With HSE06, we obtain for NbSe2IBr (P-1) a computed direct gap E_g^dir of 1.82 eV, a bandgap calculated with spin–orbit coupling (SOC) of 1.77 eV and a computed direct band gap with SOC of 1.80 eV.
With r2SCAN+rVV10, we obtain for Ca3Se2S (P-3m1) a computed direct gap E_g^dir of 3.33 eV.
With HSE06, we obtain for Zn2SnSiP4 (I-4) a computed direct gap E_g^dir of 2.17 eV, a bandgap calculated with spin–orbit coupling (SOC) of 1.92 eV and a computed direct band gap with SOC of 2.14 eV.
Calculations on NaNpN2 (C2/m) with HSE06 yield a computed direct gap E_g^dir of 2.95 eV.
With r2SCAN, we obtain for CeU2S5 (Pna21) a computed direct gap E_g^dir of 0.25 eV and a bandgap calculated with spin–orbit coupling (SOC) of 0.20 eV.
With HSE06, we obtain for BaPuCl6 (R-3) a computed direct gap E_g^dir of 2.93 eV.
Calculations on Ti2Ir2BiSb (Pm) with HSE06 yield a computed direct gap E_g^dir of 1.65 eV, a bandgap calculated with spin–orbit coupling (SOC) of 1.47 eV and a computed direct band gap with SOC of 1.54 eV.
Calculations on CsRb2AsS4 (I-42m) with HSE06 yield a computed direct gap E_g^dir of 3.31 eV and a bandgap calculated with spin–orbit coupling (SOC) of 3.27 eV.
With HSE06, we obtain for C14H13BrClN3O3 (P-1) a computed direct gap E_g^dir of 3.04 eV and a bandgap calculated with spin–orbit coupling (SOC) of 3.04 eV.
With HSE06, we obtain for LiCa2InCl6 (R3) a computed direct gap E_g^dir of 4.32 eV and a bandgap calculated with spin–orbit coupling (SOC) of 4.25 eV.
With GW (G0W0 from r2SCAN), we obtain for Al5O6(BO3) (Cmc21) a computed direct gap E_g^dir of 8.35 eV, a spectral weight of the quasiparticle peak at the VBM of 0.81 and a spectral weight of the quasiparticle peak at the CBM of 0.88.
Calculations on FeV(PO4)2(OH)2 (P-1) with HSE06 yield a computed direct gap E_g^dir of 2.83 eV.
With HSE06, we obtain for RbBa2AcF8 (I-4m2) a computed direct gap E_g^dir of 8.69 eV, a bandgap calculated with spin–orbit coupling (SOC) of 8.48 eV and a computed direct band gap with SOC of 8.53 eV.
Calculations on CaAgTeF (P4/nmm) with HSE06 yield a computed direct gap E_g^dir of 2.17 eV, a bandgap calculated with spin–orbit coupling (SOC) of 1.94 eV and a computed direct band gap with SOC of 1.94 eV.
Calculations on Rb2AgF3 (C2/c) with HSE06 yield a computed direct gap E_g^dir of 4.14 eV and a bandgap calculated with spin–orbit coupling (SOC) of 4.10 eV.
With HSE06, we obtain for ErScO2Se (P21/m) (remark: 4f levels left out) a computed direct gap E_g^dir of 3.78 eV.
With r2SCAN, we obtain for SrRh2F11 (I4/mcm) a computed direct gap E_g^dir of 0.14 eV.
Calculations on C24H36F3NO2 (P1) with r2SCAN+rVV10 yield a computed direct gap E_g^dir of 4.30 eV.
With HSE06, we obtain for KAgZrTe3 (P21/m) a computed direct gap E_g^dir of 0.66 eV, a bandgap calculated with spin–orbit coupling (SOC) of 0.42 eV and a computed direct band gap with SOC of 0.51 eV.
Calculations on LuAlO3 (Cmcm) with HSE06 yield a computed direct gap E_g^dir of 5.26 eV and a bandgap calculated with spin–orbit coupling (SOC) of 5.20 eV.
Calculations on C11H8Cl2N2OS (P-1) with HSE06 yield a computed direct gap E_g^dir of 4.47 eV and a bandgap calculated with spin–orbit coupling (SOC) of 4.47 eV.
Calculations on SrCoPoO5 (C2/c) with HSE06 yield a computed direct gap E_g^dir of 0.95 eV and a bandgap calculated with spin–orbit coupling (SOC) of 0.93 eV.
With HSE06, we obtain for Li2AlO(BO3) (P21/c) a computed direct gap E_g^dir of 6.90 eV and a bandgap calculated with spin–orbit coupling (SOC) of 6.85 eV.
Calculations on KCe2S4 (Fd-3m) with HSE06 yield a computed direct gap E_g^dir of 1.15 eV.